First-principles data

Calculations on the gas-phase protolysis RuOF4 + H2O2 → RuO(OOH)F3 + HF with ωB97X-D3(BJ) yield a Ru-F distance (reacting bond in the first reactant) of 1.83 Å, a Ru-F Mayer bond order (reacting bond in the first reactant) of 0.83, a Hirshfeld charge on the Ru in the first reactant of 1.00 e, a H-O distance (reacting bond in the second reactant) of 0.97 Å and a H-O Mayer bond order (reacting bond in the second reactant) of 0.98. With ωB97X-D3(BJ), we obtain for the reaction RuF₅(g) + Si₂Cl₆(g) → Ru(SiCl₃)F₄(g) + SiCl₃F(g) a Ru-F distance (reacting bond in the first reactant) of 1.83 Å, a Ru-F Mayer bond order (reacting bond in the first reactant) of 0.89, a Hirshfeld charge on the Ru in the first reactant of 1.02 e, a Si-Si distance (reacting bond in the second reactant) of 2.31 Å, a Si-Si Mayer bond order (reacting bond in the second reactant) of 0.90 and a Hirshfeld charge on the Si at the reaction site in the second reactant of 0.24 e.